{"compound": "4H-SiC", "space_group": "P63mc", "system": "F on C's site next to Mg on Si's site, 4H polytype, charge 0, spin 1/2, on the hexagonal site of C and the quasi-cubic site of Si, about C1 symmetry, nucleus: Si with 3 C at 1.85 to 1.86 Å, with the most spin", "method": "HSE06", "remark": "this charge is never the stable one; the isotropic part lacks core polarization", "²⁹Si isotropic hyperfine coupling constant [MHz]": -315, "A_dip(²⁹Si) (A∥ = A_iso + 2A_dip) [MHz]": -61.1}